First-principles data

When the first transition state in the aqueous cleavage of the Si-H bond of SiH2(NH2)-H (a cluster model of hydrogen-rich nitride or polysilazane) by water (3 further explicit waters, in pure water, associative path; at this point: Si-O forms and 4 H transfers) is calculated with B3LYP-D4/C-PCM, the distance between the central Si and the leaving H is 1.472 Å, the unsigned wavenumber of the imaginary mode is 860 1/cm, the silicon–oxygen separation along the forming bond is 2.087 Å and the bond angle between the attacking and departing groups is 83 deg.
We ran B3LYP-D4/C-PCM on the second transition state in the aqueous oxidation of the Si-H bond of SiH(NH2)2-H (a cluster model of hydrogen-rich nitride or polysilazane) by HO2⁻ (3 further explicit waters, etchant at 1 mol/L, multistep oxidation; at this point: H transfer) and found that its distance between the central Si and the leaving H is 1.503 Å and its unsigned wavenumber of the imaginary mode is 521 1/cm.
When the first intermediate in the aqueous cleavage of the Si-H bond of SiH(GeH3)2-H (a cluster model of SiGe) by OH⁻ with N(CH3)4⁺ (3 further explicit waters, etchant at 1 mol/L, its parts already together, associative path; at this point: adduct) is calculated with B3LYP-D4/C-PCM, the distance between the central Si and the leaving H is 1.480 Å, the internuclear separation R(Si–O) of the new bond is 1.794 Å and the angle θ between the newly formed bond and the bond to the leaving group (LG) is 92 deg.
When the second intermediate in the aqueous cleavage of the Si-H bond of SiH(NH2)2-H (a cluster model of hydrogen-rich nitride or polysilazane) by F⁻ (3 further explicit waters, etchant at 1 mol/L, associative path; at this point: adduct) is calculated with B3LYP-D4/C-PCM, the distance between the central Si and the leaving H is 1.521 Å.